formula	space group	functional	⟨d⟩ from the Zr site to its 6 NNs [angstrom]
MgLa2ZrO6	C2/m	DFT-r2SCAN	2.088
ordered ZrS1.25Se0.75	Pm	r2SCAN+D3(BJ)	2.610
Mg2ZrO4	C2/m	DFT-HSE06	2.113
ZrHf2S2Se4	C2	r2SCAN+rVV10	2.649
ZrSeS	P2/m	r2SCAN+D3(BJ)	2.626
Zr2TeSe6	C2/m	r2SCAN+rVV10	2.702
Zr2V2CN3	Pm	DFT-r2SCAN	2.245
ZrPtSSe3	Pm	r2SCAN+D3(BJ)	2.661